Simulation summary

triclinic NbMoO₅(ClO₂) (P1) was studied in r²SCAN+rVV10, where its calculated smallest valence-to-conduction band separation at the same k-point equals 1.54 eV.
orthorhombic KBa₂Ta₃O₁₀ (Amm2) was studied in HSE06, where its calculated smallest valence-to-conduction band separation at the same k-point equals 3.80 eV.